ZnCdSc4O8 (space group R3m) | PBEsol | me* 0.51 mₑ
PdTiMoS6 (space group No. 8), two-dimensional crystal, 1L | PBE (remark: doubtful) | workfunction 5.67 eV
Mg2BeZn2S5 (space group No. 160) | PBEsol | computed widest gap in the density of states around EF 2.708 eV | computed energy separation between the highest filled and lowest empty states 2.708 eV
(11-20)-oriented hexagonal lithium phosphide surface (space group No. 194), 10.6-Å-thick slab | PBE+D3 (remark: doubtful: it includes the strain energy of another functional's geometry) | surface energy σ 1.03 J/m²